Calculated properties

a parallel bilayer of BN sliding from Ab Bc to Ab Ca stacking, under a vertical pressure of 2 GPa, sites lettered from the bottom, anions in capitals
functional: r²SCAN+rVV10
remark: not checked against measurements
2D stiffness coefficient C11 of a single layer: 304.7 N/m
2D stiffness coefficient C12 of a single layer: 64.7 N/m

2L WSe2 (R-type, AbA BcB → AbA CaC sliding), stacking order: bottom → top, anions: uppercase
functional: DFT-LDA
remark: not checked against measurements
2D stiffness coefficient C11 of a single layer: 133.7 N/m
2D stiffness coefficient C12 of a single layer: 23.4 N/m

2L MoS2 (R-type, AbA BcB → AbA CaC sliding), under 1 GPa of vertical compressive stress, atomic planes lettered upward, capitals mark anions
functional: r²SCAN+rVV10
remark: not checked against measurements
2D stiffness coefficient C11 of a single layer: 144.5 N/m
2D stiffness coefficient C12 of a single layer: 36.0 N/m

untwisted (0°) bilayer InSe under in-plane interlayer translation from AbbA BccB to AbbA CaaC, biaxial strain of -2%, stacking sequence read from the bottom up, capital letters denote anions
functional: DFT-LDA
remark: not checked against measurements
2D stiffness coefficient C11 of a single layer: 65.4 N/m
2D stiffness coefficient C12 of a single layer: 21.0 N/m

2L WS2 (R-type, AbA BcB → AbA CaC sliding), under 2 GPa of vertical compressive stress, atomic planes lettered upward, capitals mark anions
functional: r²SCAN+rVV10
remark: not checked against measurements
2D stiffness coefficient C11 of a single layer: 159.1 N/m
2D stiffness coefficient C12 of a single layer: 35.3 N/m

antiparallel BL HfS2 in the AbC AcB → AbC BaC sliding transition, stacking order: bottom → top, anions: uppercase
functional: r²SCAN+rVV10
remark: not checked against measurements
2D stiffness coefficient C11 of a single layer: 90.8 N/m
2D stiffness coefficient C12 of a single layer: 16.0 N/m

an antiparallel bilayer of SnS2 sliding from AbC AcB to AbC BaC stacking, under a vertical pressure of 2 GPa, sites lettered from the bottom, anions in capitals
functional: r²SCAN+rVV10
remark: not checked against measurements
2D stiffness coefficient C11 of a single layer: 81.4 N/m
2D stiffness coefficient C12 of a single layer: 19.9 N/m

a bilayer of α-In2Se3 (fourfold side down) on α-In2Se3 (fourfold side up) sliding from AcBbA BcCaB to AcBbA CaAbC stacking, at -2% biaxial strain, sites lettered from the bottom, anions in capitals
functional: DFT-LDA
remark: not checked against measurements
2D stiffness coefficient C11 of a single layer: 81.7 N/m
2D stiffness coefficient C12 of a single layer: 34.3 N/m

an antiparallel bilayer of PtS2 sliding from AbC AcB to AbC BaC stacking, at -2% biaxial strain, sites lettered from the bottom, anions in capitals
functional: DFT-LDA
remark: not checked against measurements
2D stiffness coefficient C11 of a single layer: 92.2 N/m
2D stiffness coefficient C12 of a single layer: 30.0 N/m

antiparallel BL HfSe2 in the AbC AcB → AbC BaC sliding transition, under 8 GPa of vertical compressive stress, atomic planes lettered upward, capitals mark anions
functional: r²SCAN+rVV10
remark: not checked against measurements
2D stiffness coefficient C11 of a single layer: 78.9 N/m
2D stiffness coefficient C12 of a single layer: 14.5 N/m